Simulation summary

When triclinic Bi<sub>3</sub>TaO<sub>7</sub> in P-1, No. 2 is calculated with DFT-r2SCAN, the magnetic moment is 0.00 μB per atom. We ran DFT-r2SCAN on LiCuSc2Se4 in R3m and found that its magnetic moment is 0.00 μB per atom. We ran DFT-HSE06 on trigonal LuGaWO<sub>6</sub> in P312, No. 149 and found that its magnetic moment is 0.00 μB per atom. We ran DFT-r2SCAN on cubic Zn<sub>4</sub>B<sub>6</sub>O<sub>13</sub> in I-43m, No. 217 and found that its magnetic moment is 0.00 μB per atom. We ran r2SCAN+U on cubic MnPd<sub>3</sub>O<sub>4</sub> in Pm-3n, No. 223 and found that its magnetic moment is 0.00 μB per atom. When K2ThF6 in P-62m is calculated with r2SCAN0, the magnetic moment is 0.00 μB per atom. We ran DFT-r2SCAN on cubic Ca<sub>2</sub>MgSn in Fm-3m, No. 225 and found that its magnetic moment is 0.00 μB per atom. When tetragonal RbClO<sub>4</sub> in I4<sub>1</sub>/amd, No. 141 is calculated with PBE0, the magnetic moment is 0.00 μB per atom. When tetragonal Ta<sub>3</sub>Ni<sub>4</sub>Ru<sub>2</sub>Ga<sub>3</sub> in I4/mmm, No. 139 is calculated with DFT-r2SCAN, the magnetic moment is 0.00 μB per atom. We ran DFT-r2SCAN on cubic CsSrCl<sub>3</sub> in P2<sub>1</sub>3, No. 198 and found that its magnetic moment is 0.00 μB per atom. We ran DFT-r2SCAN on tetragonal Gd<sub>2</sub>Cu<sub>2</sub>In in P4/mbm, No. 127 and found that its magnetic moment is 3.06 μB per atom. We ran DFT-r2SCAN on monoclinic Na<sub>2</sub>PdF<sub>4</sub> in P2<sub>1</sub>/c, No. 14 and found that its magnetic moment is 0.00 μB per atom. We ran DFT-PBE on NiMnTe in F-43m and found that its magnetic moment is 0.00 μB per atom. When monoclinic CsCO<sub>2</sub>F in Cm, No. 8 is calculated with PBE0, the magnetic moment is 0.00 μB per atom. When hexagonal V<sub>2</sub>RuN in P6<sub>3</sub>/mmc, No. 194 is calculated with DFT-r2SCAN, the magnetic moment is 0.00 μB per atom. When monoclinic BePO<sub>3</sub>F in P2<sub>1</sub>, No. 4 is calculated with r2SCAN+rVV10, the magnetic moment is 0.00 μB per atom. When monoclinic Sr<sub>3</sub>Os<sub>2</sub>Tc<sub>2</sub>O<sub>12</sub> in Cm, No. 8 is calculated with DFT-r2SCAN, the magnetic moment is 0.00 μB per atom. We ran DFT-r2SCAN on orthorhombic ZrIr in Pnma, No. 62 and found that its magnetic moment is 0.00 μB per atom. We ran DFT-r2SCAN on orthorhombic ScRu<sub>2</sub>Si<sub>2</sub> in Pbcm, No. 57 and found that its magnetic moment is 0.00 μB per atom. When orthorhombic Fe<sub>2</sub>O<sub>2</sub>(CO<sub>3</sub>) in Imm2, No. 44 is calculated with DFT-PBE, the magnetic moment is 0.00 μB per atom. When tetragonal Ba<sub>4</sub>MnO<sub>4</sub>N in P4/nmm, No. 129 is calculated with DFT-r2SCAN, the magnetic moment is 0.00 μB per atom. We ran r2SCAN0 on Li2ZrF6 in P-31m and found that its magnetic moment is 0.00 μB per atom. We ran DFT-PBE on chalcopyrite MgSiAs<sub>2</sub> and found that its magnetic moment is 0.00 μB per atom. When orthorhombic Rb<sub>2</sub>PtSe<sub>2</sub> in Immm, No. 71 is calculated with r2SCAN+rVV10, the magnetic moment is 0.00 μB per atom.